First-principles data

Compound & System & Functional & Remark & Result \\
\hline
t-Hf$_{0.5}$Zr$_{0.5}$O$_2$:Eu (P42/nmc) with 18.8% Eu on the cation sublattice and 4.69% charge-compensating V_O on the O sublattice & 0 GPa, Hf$_{13}$Zr$_{13}$Eu$_6$O$_{61}$ quasirandom supercell, single configuration & GGA-PBEsol & not checked against measurements; the tetragonal cell is distorted, and is tetragonal only on average; nearer to cubic than to tetragonal & minimum pseudocubic lattice parameter 5.137 angstrom; intermediate pseudocubic lattice parameter 5.147 angstrom; long-axis lattice parameter of the pseudocubic cell 5.147 angstrom \\
O-terminated TiN(111) (1 ML of O on the sites of the next N layer, with H on one third of the O atoms) & F atom (in HF, which has no bond to the surface; bonded to H; donating an H bond to O) of reacted ClF3 (split into Cl (on Ti), 2 × F (on Ti) and HF (with H from the slab, with no bond to the surface)), adsorbed at a surface density of 1.08 × 10¹⁴ per cm² & r2SCAN ΔSCF on r2SCAN+rVV10 geometries & its lab check passed, but had no case like this; an idealized termination; other products may be lower & F 1s core-electron binding energy (CEBE) from E$_F$ on a scale anchored to one measured line 685.55 eV \\
amorphous SiO2 with 4.1 OH per nm² & reaction O-H* + HBpin → O-B(pin)* + H2 (HBpin = pinacolborane), 1.45 nm² cell, gas at 10 Pa & transition-state theory on r2SCAN+rVV10 & this method missed its lab check on sticking probabilities; one patch of a glass that a learned potential made; the slab has a lower form & Arrhenius parameter E$_a$ for the rate constant from the adsorbed state at 250 °C 1.08 eV; log10 of the prefactor of the reaction from the adsorbed state in s⁻¹ at 250 °C 11.2; log10 of the rate constant from the adsorbed state in s⁻¹ at 250 °C 0.8; log10 of the rate constant of the reverse reaction in s⁻¹ at 250 °C -2.3; log10 of the reactive uptake coefficient at 250 °C -7.8 \\
the aqueous cleavage of the Si-C bond of Si(OH)3-CH3 (a cluster model of a low-k organosilicate) by F⁻ & 3 further explicit waters, etchant at 1 mol/L, associative path & LC-ωPBE-D3(BJ)/SMD//B3LYP-D4 & this method missed its lab check & free energy of the pre-reaction complex with respect to the isolated reactants at 25 °C 10.2 kJ/mol; ΔG‡(TS1) vs. separated reactants (Si–F formation, 25 °C) 64.9 kJ/mol; G(adduct intermediate) − G(separated reactants) at 25 °C 59.0 kJ/mol; Gibbs energy at 25 °C of the second transition state, where the Si–C bond is cleaved and hydrogen is transferred, referenced to infinitely separated reactants 173.5 kJ/mol; Gibbs free energy of the product complex relative to the separated reactants at 25 °C -51.0 kJ/mol \\
bare α-Al2O3(0001) & ordered monolayer of the carboxylic acid C3H6O2 (R-COOH → RCOO* + H*, R = ethyl, H* on a surface anion), 2.56 molecules per nm², 1 per cell & rev-vdW-DF2 & this kind of calculation missed its lab check; such changes were mostly too negative & coating-induced vacuum level shift without band bending -0.49 eV \\
gas-phase dissociation GeH3(NEtMe) → GeH2(NEtMe) + H & - & CCSD(T)//ωB97X-D3(BJ) & not checked against measurements & 0 K bond dissociation energy 3.40 eV \\
the gas-phase dissociative electron attachment e⁻ + IrOF → IrF + O⁻ & - & PBE0-D3(BJ)//ωB97X-D3(BJ) & not checked against measurements; includes a large, rough spin-orbit shift & 0 K thermochemical threshold energy 4.26 eV \\
low-density a-InGaZnO$_4$ (ρ = 5.24 g/cm³) & In atom (bonded to 6 O; 3.60 Å from the defect) at interstitial H (charge -1; as H on metal; nearest metals Ga at 1.6 Å, Zn at 1.8 Å, Ga at 3.0 Å, Zn at 3.2 Å and Ga at 3.3 Å) & HSE06 on r2SCAN geometries & such values missed their lab check, which had only other elements; a learned potential made the glass; usually not the lowest form at this charge; the sign means little, as η is near 1 & quadrupole coupling constant C_Q of ¹¹⁵In -152 MHz \\